Calculated properties

We ran r2SCAN+rVV10 on the (11-1) surface of PdIn2I8 in C2/m and found that its surface energy γ is 0.11 J/m^2.
When BaSrZrWO4N2 in Cc is calculated with HSE06, the theoretical smallest direct gap is 3.37 eV and the theoretical band gap with SOC is 2.03 eV.